DFT results

When tetrakis(dimethylamido)hafnium adsorbed on a full inhibitor layer of phenylphosphonic acid (bound by PhPO3H2 → PC6H6O3* + ½ H2; 2.0 per nm²), less one molecule per cell, on pristine W(110) (1.48 nm² cell) is calculated with r2SCAN+rVV10, the shortest adsorbate–surface Hf–W distance (Hf of the adsorbate, W of the surface) is 3.29 Å, the shortest adsorbate–surface N–W distance (N of the adsorbate, W of the surface) is 2.25 Å, the vertical distance of the precursor's Hf above the undisturbed layer's highest heavy atom is -1.2 Å and the Bader net charge of the adsorbate is -0.13 e.